First-principles data

formula  space group  theory  remark  energy of mixing from SiO2 and GeO2 in the P41212 structure [meV/atom]
ordered Si0.25Ge0.75O2  C2  r2SCAN  doubtful: it includes the strain energy of another functional's geometry  7.045